{"formula": "AuSiNS", "sg": "P2_1/c", "xc": "r2SCAN+rVV10", "computed minimum direct band gap [eV]": 1.29}